Al2O3, diffusion of oxygen-site nitrogen via oxygen vacancies, corundum, q=-1 / r²SCAN (remark: At the highest saddle the closed shell isn't the lowest electronic state; this method missed its lab check) / migration barrier (in all three dimensions) 5.17 eV
Rh14Sr5B10 (space group Fmmm, orthorhombic), (115)-oriented surface, outermost layer Sr, subsurface 3 B / r²SCAN / tensile surface stress averaged over directions 1.4 N/m
ZrZnBi2O6 (space group R3, rhombohedral), V_O, 9b position, fractional coordinates 0.1, 0.73, 0.28, optimal growth conditions for forming the defect / r²SCAN with HSE06 band edges (remark: further charges may be stable) / formation energy with Fermi level in mid gap 1.02 eV
Ca2GeB2O7 (space group P-421m, tetragonal), (101)-oriented surface, outermost layer O (out of BO3), subsurface Ca, BO2 (out of BO3) and GeO / r²SCAN / outer atoms move out from slab middle (O) -0.23 Å
Zn2SrO3 (space group Immm, orthorhombic), H_i / HSE (remark: further charges may be stable) / transition level above valence band (+1/-1) 2.89 eV / transition level below conduction band (+1/-1) 0.10 eV
alpha-V2CoO6 (space group C2/m, monoclinic), (010)-oriented surface, outermost layer half a plane of V2CoO6, subsurface V2CoO6, from the bulk band edges / HSE / ionization potential 7.99 eV
C2H4CdN8O2 (space group P-1, triclinic), V_O, Wyckoff position 2i (0.15, 0.42, 0.7) / HSE / transition level above valence band (+2/0) 1.82 eV / transition level below conduction band (+2/0) 3.03 eV
half-Heusler BiNiZr, (100)-oriented surface, outermost layer half a plane of Ni, subsurface ZrBi / r²SCAN / tensile surface stress averaged over directions 1.2 N/m
Ag2SiO3 (space group P212121, orthorhombic), Sr_Ag, Wyckoff site 4a, x = 0.1, y = 0.13, z = 0.62 / HSE (remark: further charges may be stable) / transition level above valence band (+1/0) 1.93 eV / transition level below conduction band (+1/0) 0.09 eV
CaZn(CO3)2 (space group R-3), O vacancy / r²SCAN with HSE06 band edges / zero phonon line (electron capture at charge +1) 3.78 eV / relaxation energy (electron capture at charge +1) 2.05 eV / mean phonon energy (electron capture at charge +1) 88 meV / classical barrier to nonradiative capture (electron capture at charge +1) 0.37 eV / emission peak if radiative (electron capture at charge +1) 1.74 eV / emission width at 300 K (electron capture at charge +1) 1.03 eV
GaN, F_i–Li_Ga / HSE (remark: Li_Ga–F_i(0) can rearrange into a lower defect; Li_Ga–F_i can rearrange into a lower defect) / net spin moment (charge 0) 1 μB
monoclinic ZrO2 (space group P21/c, monoclinic), O_i–Nb_Zr / PBE0 (remark: Nb_Zr–O_i(-3) is lower with its parts further apart; the host may rearrange around Nb_Zr–O_i(-3)) / binding energy (positive if they attract) (Nb_Zr(-1) + O_i(-2) → Nb_Zr–O_i(-3)) -0.45 eV
ZnGaInO4 (space group P2/m, monoclinic), Si_Ga–Mg_Zn, ordered arrangement of the alloy atoms / r²SCAN / binding energy (positive if they attract) (Mg_Zn(0) + Si_Ga(+1) → Mg_Zn–Si_Ga(+1)) 0.05 eV
ScHf4N5 (space group I4/m), dilute Nb solute / r²SCAN (remark: it replaces Hf) / heat of solution at saturation 0.39 eV / change of volume -1.6 Å³ per solute atom
ordered Mg0.125Cd0.875Te (space group F-43m, cubic), (110)-oriented surface, outermost layer half a plane of Cd4Te4, subsurface MgCd3Te4 / r²SCAN+rVV10 / surface energy 0.47 J/m²
delta-AuSn (space group P63/mmc), (10-11) surface, ending in Au over Sn / r²SCAN / work function 4.60 eV